Calculated properties

When C6H8AuCl5N4 [C2/c, monoclinic] is calculated with r2SCAN+rVV10, the elastic modulus c11 is 18.5 GPa, the elastic modulus c12 is 11.9 GPa, the elastic modulus c13 is 13.5 GPa, the elastic modulus c22 is 47.5 GPa, the elastic modulus c23 is 27.5 GPa and the elastic modulus c33 is 49.2 GPa.